Calculations on La on Hf's site next to interstitial H in monoclinic HfO2 (space group P21/c) (net spin 1 μB at charge -1 and 0 μB at charge -2, in a metastable form at charge -1) with HSE06 (remark: one charge is never the lowest (negative U)) yield a transition level above valence band (-1/-2) of 2.51 eV and a transition level below conduction band (-1/-2) of 3.21 eV.
With DD-r2SCAN, we obtain for N on C's site next to O on C's site in C (space group Fd-3m) (in its lowest form at each charge) a transition level above valence band (0/-1) of 4.55 eV, a pressure coefficient of the transition level's height above the valence band (0/-1) of 4 meV/GPa and a pressure coefficient of the transition level's depth below the conduction band (0/-1) of 1 meV/GPa.
Calculations on O_ad on free-standing ML TiS₃ with r2SCAN+rVV10 + spin-orbit coupling (remark: the same atoms are lower as another defect; such values missed their lab check) yield a transition level above valence band (+1/0) of -0.08 eV, a transition level below conduction band (+1/0) of 0.60 eV and a transition level relative to the vacuum level (+1/0) of -5.66 eV.
With HSE06, we obtain for interstitial O in amorphous In-Ga-Zn oxide (In:Ga:Zn = 5:1:6) (at a site where it rests at charge 0 as a peroxide ion, with O bonded to Zn at 1.97 Å, Zn at 1.99 Å, and O bonded to In at 2.15 Å, In at 2.24 Å) (remark: a learned potential made the glass; not checked against measurements, and a related check on crystals missed; one site in one model) a transition level above valence band (0/-2) of 1.80 eV.
Calculations on a La dopant on a Zr site (La_{Zr}) in HfZrO₄ (space group P2₁) (ordered phase of the alloy) with HSE06 (remark: less sure for a partly filled d or f shell; a charge may not be stable; the host's gap may be too narrow; not checked against measurements) yield a transition level above valence band (0/-1) of 0.74 eV and a transition level below conduction band (0/-1) of 5.01 eV.
With r2SCAN with HSE06 band edges, we obtain for interstitial W in α-Ga2O3 (space group R-3c) (remark: a lower state may be missing; spin-orbit coupling matters here, and is left out; less sure for a partly filled d or f shell; an unsure finite-size correction; the host's gap may be too narrow) a transition level above valence band (+6/+5) of 2.09 eV, a transition level below conduction band (+6/+5) of 2.55 eV, a transition level above valence band (+5/+4) of 2.35 eV and a transition level below conduction band (+5/+4) of 2.29 eV.
With r2SCAN+rVV10 + spin-orbit coupling, we obtain for Sn_W–V_Se complex in free-standing monolayer 2H-WSe₂ (remark: such values missed their lab check) a transition level above valence band (+1/0) of -0.18 eV, a transition level below conduction band (+1/0) of 1.60 eV, a transition level relative to the vacuum level (+1/0) of -5.27 eV, a transition level above valence band (0/-1) of 0.63 eV, a transition level below conduction band (0/-1) of 0.79 eV and a transition level relative to the vacuum level (0/-1) of -4.46 eV.
Calculations on an interstitial W atom (Wᵢ) in zinc blende CdS (space group F-43m) with DD-RSH-CAM (remark: a lower state may be missing; spin-orbit coupling matters here, and is left out; less sure for a partly filled d or f shell; this method missed its lab check) yield a transition level above valence band (+4/+3) of 1.20 eV, a transition level below conduction band (+4/+3) of 1.48 eV, a transition level above valence band (+3/+2) of 1.47 eV, a transition level below conduction band (+3/+2) of 1.21 eV, a transition level above valence band (+2/+1) of 1.97 eV and a transition level below conduction band (+2/+1) of 0.71 eV.
Calculations on a Zr dopant on a Hf site (Zr_{Hf}) in hafnon (HfSiO₄) with G0W0 from r2SCAN + r2SCAN relaxation energies (remark: less sure for a partly filled d or f shell; may be too deep; the host's gap may be too narrow; not converged with the cell's size; not checked against measurements) yield a transition level above valence band (0/-1) of 7.17 eV.
Calculations on a Si dopant on a N site (Si_{N}) in InAl₇N₈ (space group Cm) (atomically ordered alloy, substitution at the 2a Wyckoff site, 4 neighbouring Al atoms, average site–Al distance 1.94 Å) with G0W0 from r2SCAN + r2SCAN relaxation energies (remark: the host's gap may be too narrow; not converged with the cell's size; not checked against measurements) yield a transition level above valence band (0/-1) of 2.95 eV.
With DD-r2SCAN, we obtain for a P dopant on a N site (P_{N}) in β-Si₃N₄ (lowest-energy configuration for each charge state) (remark: its two charges lie on unlike sites or axes; not checked against measurements) a transition level above valence band (+2/0) of 2.11 eV, a pressure coefficient of the transition level's height above the valence band (+2/0) of -4 meV/GPa and a pressure coefficient of the transition level's depth below the conduction band (+2/0) of 18 meV/GPa.
With HSE06, we obtain for Bi substitutional at the S site of freestanding single-layer 2H-MoS₂ (remark: such values missed their lab check) a transition level above valence band (+1/0) of 0.17 eV, a transition level below conduction band (+1/0) of 2.05 eV, a transition level relative to the vacuum level (+1/0) of -6.20 eV, a transition level above valence band (0/-1) of 1.10 eV, a transition level below conduction band (0/-1) of 1.12 eV and a transition level relative to the vacuum level (0/-1) of -5.28 eV.
With DD-RSH-CAM, we obtain for Ru on Ga's site in wurtzite GaN (space group P63mc) (remark: less sure for a partly filled d or f shell; a charge may not be stable; a lower state may be missing) a transition level above valence band (+3/+2) of 0.20 eV and a transition level below conduction band (+3/+2) of 3.44 eV.
With rev-vdW-DF2, we obtain for the Au adatom on free-standing monolayer SnSe (puckered) (remark: such values missed their lab check) a transition level above valence band (+1/-1) of 0.52 eV, a transition level below conduction band (+1/-1) of 0.49 eV and a transition level relative to the vacuum level (+1/-1) of -4.01 eV.
With r2SCAN+rVV10, we obtain for single Pt vacancy in a freestanding 1T-PtSe₂ monolayer (remark: an unsure charge correction; such values missed their lab check) a transition level above valence band (-1/-2) of 2.15 eV, a transition level below conduction band (-1/-2) of -0.58 eV and a transition level relative to the vacuum level (-1/-2) of -3.80 eV.
Calculations on interstitial N in tetragonal BaTiO3 (space group P4mm) with DD-RSH-CAM (remark: the perfect host is probably unstable at 0 K; a lower state may be missing; this method missed its lab check) yield a transition level above valence band (+3/+2) of 1.75 eV, a transition level below conduction band (+3/+2) of 2.61 eV, a transition level above valence band (+2/0) of 2.48 eV, a transition level below conduction band (+2/0) of 1.88 eV, a transition level above valence band (0/-1) of 3.10 eV and a transition level below conduction band (0/-1) of 1.25 eV.
Calculations on single S vacancy in a freestanding 1T-HfS₂ monolayer with r2SCAN+rVV10 + spin-orbit coupling (remark: a shallow level, mostly set by the cell's size; depends on the cell's size; such values missed their lab check) yield a transition level above valence band (+2/+1) of 0.96 eV, a transition level below conduction band (+2/+1) of 0.60 eV, a transition level relative to the vacuum level (+2/+1) of -5.68 eV, a transition level above valence band (+1/0) of 1.33 eV, a transition level below conduction band (+1/0) of 0.23 eV and a transition level relative to the vacuum level (+1/0) of -5.31 eV.
With HSE06, we obtain for Bi on Y's site in cubic Y2O3 (space group Ia-3) (on the 8a site with 6 O neighbours at a mean 2.28 Å) (remark: spin-orbit coupling matters here, and is left out; the host's gap may be too narrow) a transition level above valence band (+2/0) of 1.80 eV, a transition level below conduction band (+2/0) of 3.86 eV, a transition level above valence band (0/-2) of 4.69 eV and a transition level below conduction band (0/-2) of 0.97 eV.
With HSE06, we obtain for Ag on Zn's site in ZnInGaO4 (space group R3m) (remark: less sure for a partly filled d or f shell; a charge may not be stable; the carriers may be the host's own; the host's gap may be too narrow) a transition level above valence band (+2/+1) of 0.03 eV and a transition level below conduction band (+2/+1) of 3.01 eV.
Calculations on Tc on Si's site in 4H-SiC (space group P63mc) (on the hexagonal site of Si, net spin 1 μB at charge 0 and 0 μB at charge -1) with HSE06 yield a transition level above valence band (0/-1) of 2.42 eV and a transition level below conduction band (0/-1) of 0.72 eV.
Calculations on a Gd dopant on a Si site (Gd_{Si}) in ZrSiO₄ (space group I4₁/amd) with HSE06 (remark: a charge may not be stable; the host's gap may be too narrow; not checked against measurements; 4f levels left out) yield a transition level above valence band (+1/0) of 1.76 eV, a transition level below conduction band (+1/0) of 4.69 eV, a transition level above valence band (0/-1) of 1.79 eV and a transition level below conduction band (0/-1) of 4.66 eV.
Calculations on an adatom of Se on free-standing monolayer GeSe (puckered) with dielectric-dependent range-separated hybrid r2SCAN (remark: one charge is never the lowest in HSE06 (negative U); an unsure charge correction; a charge is only barely stable; such values missed their lab check) yield a transition level above valence band (-1/-2) of 1.99 eV, a transition level below conduction band (-1/-2) of 0.67 eV and a transition level relative to the vacuum level (-1/-2) of -3.53 eV.
With DD-r2SCAN, we obtain for the O–C complex (O_{N}–C_{N}) in wurtzite AlN (lowest-energy configuration for each charge state) (remark: its two charges lie on unlike sites or axes; not checked against measurements) a transition level above valence band (+1/0) of 1.70 eV, a pressure coefficient of the transition level's height above the valence band (+1/0) of 1 meV/GPa and a pressure coefficient of the transition level's depth below the conduction band (+1/0) of 43 meV/GPa.
With DD-RSH-CAM, we obtain for an interstitial Fe atom (Feᵢ) in diamond cubic Si (remark: a lower state may be missing; a less sure level; may be too deep; less sure for a partly filled d or f shell; this method missed its lab check) a transition level above valence band (+1/0) of 0.99 eV and a transition level below conduction band (+1/0) of 0.09 eV. Measurements on Si (Fd-3m) find a defect level above the valence band of 0.4 eV (single crystal, for Fe, interstitial, donor) and a defect level below the conduction band of 0.78873 eV (single crystal, for Fe, donor, neutral interstitial Fe, 0/+, lowest of three series (Fe+ core in ground level), transmission and photothermal ionization).